the gas-phase dissociative electron attachment e⁻ + CoOI → CoO⁻ + I was studied in ωB97M-V//ωB97X-D3(BJ) (remark: not checked against measurements; a ground state's spin is unsure), where its 0 K thermochemical threshold energy equals 1.12 eV.
the gas-phase dissociative ionization e⁻ + TeO2(OH)2 → TeO2(OH)⁺ (rearranged) + OH + 2 e⁻ was studied in CCSD(T)//ωB97X-D3(BJ) (remark: not checked against measurements), where its 0 K thermochemical threshold energy equals 12.29 eV.
the gas-phase dissociative ionization e⁻ + Hf(NH2)2(NMe2)2 → Hf(NH2)(NMe2)2⁺ + NH2 + 2 e⁻ was studied in B2GP-PLYP-D3(BJ)//ωB97X-D3(BJ) (remark: not checked against measurements), where its 0 K thermochemical threshold energy equals 9.96 eV.
Within PBE0-D3(BJ)//ωB97X-D3(BJ), the gas-phase dissociative electron attachment e⁻ + Zn(OiPr) → Zn + OiPr⁻ (remark: not checked against measurements) is found to have a 0 K thermochemical threshold energy of -0.42 eV.
Within B2GP-PLYP-D3(BJ)//ωB97X-D3(BJ), the OF + H⁻ channel of DEA to gaseous HOF (remark: not checked against measurements) is found to have a 0 K thermochemical threshold energy of 3.58 eV.
the gas-phase dissociative electron attachment e⁻ + SbCl3(NH3) → SbCl2(NH3)⁻ (as loosely held pieces) + Cl was studied in CCSD(T)//ωB97X-D3(BJ) (remark: not checked against measurements; a ground state's spin is unsure), where its 0 K thermochemical threshold energy equals 1.57 eV.
the gas-phase ion-pair formation e⁻ + CuCl(SMe2) → CuCl⁻ + Me2S⁺ + e⁻ was studied in B2GP-PLYP-D3(BJ)//ωB97X-D3(BJ) (remark: not checked against measurements), where its 0 K thermochemical threshold energy equals 9.08 eV.
Within CCSD(T)//ωB97X-D3(BJ), dissociative electron capture by gaseous C2H2 to give CH⁻ and CH (parent molecule: acetylene) (remark: not checked against measurements) is found to have a 0 K thermochemical threshold energy of 8.58 eV.
the gas-phase ion-pair formation e⁻ + MoO2Me → Mo(O)Me⁺ + O⁻ + e⁻ was studied in CCSD(T)//ωB97X-D3(BJ) (remark: not checked against measurements; some of this molecule's thresholds have a large triples correction), where its 0 K thermochemical threshold energy equals 12.77 eV.
dissociative electron capture by gaseous CF3CHO to give CF3CO⁻ and atomic hydrogen (parent molecule: trifluoroacetaldehyde) was studied in CCSD(T)//ωB97X-D3(BJ) (remark: not checked against measurements), where its 0 K thermochemical threshold energy equals 2.35 eV.
the gas-phase ion-pair formation e⁻ + AlH(OMe)2 → Al(OMe)2⁺ + H⁻ + e⁻ was studied in PBE0-D3(BJ)//ωB97X-D3(BJ) (remark: not checked against measurements), where its 0 K thermochemical threshold energy equals 9.82 eV.
the gas-phase dissociative electron attachment e⁻ + InH(OMe)2 → In(OMe)2 + H⁻ was studied in CCSD(T)//ωB97X-D3(BJ) (remark: not checked against measurements), where its 0 K thermochemical threshold energy equals 2.20 eV.
Within r²SCAN-D4//ωB97X-D3(BJ), the process TiHF3(g) + e⁻ → TiHF2(g) + F⁺(g) + 2e⁻ (remark: not checked against measurements) is found to have a 0 K thermochemical threshold energy of 23.74 eV.
Within r²SCAN-D4//ωB97X-D3(BJ), the gas-phase dissociative ionization e⁻ + RhCl2(NH2) → RhCl2 + NH2⁺ + 2 e⁻ (remark: not checked against measurements; a ground state's spin is unsure) is found to have a 0 K thermochemical threshold energy of 13.39 eV.
the gas-phase ion-pair formation e⁻ + SiMe3(O2CH) → SiMe2(O2CH)⁺ + CH3⁻ + e⁻ was studied in PBE0-D3(BJ)//ωB97X-D3(BJ) (remark: not checked against measurements), where its 0 K thermochemical threshold energy equals 9.64 eV.
Within B2GP-PLYP-D3(BJ)//ωB97X-D3(BJ), the gas-phase dissociative ionization e⁻ + BH2(OEt) → BH(OEt)⁺ + H + 2 e⁻ (remark: not checked against measurements) is found to have a 0 K thermochemical threshold energy of 10.44 eV.